According to PET-MAD-S 1.6 (machine-learned potential), ordered CaZn0.75Cd0.25 in Fmmm (remark: doubtful) has a volume per atom of 25.3 A^3/atom.
At the MS1 level, a two-dimensional (2D) nanosheet of CaO6S2 shows an electron affinity of 1.95 eV.